gas-phase protolysis Sc(MeCp)3 + HI → Sc(MeCp)2I + MeCpH, MeCpH: 1-methylcyclopentadiene by ωB97X-D3(BJ) -> new Sc–I bond length in the first product 2.74 Å, Mayer bond index for the Sc-I bond formed in the first product 0.95, Hirshfeld stockholder charge on the first product's scandium atom 0.39 e, interatomic distance R(H-C) of the newly created bond in the second product 1.11 Å, MBO of the newly formed H–C bond in product 2 0.92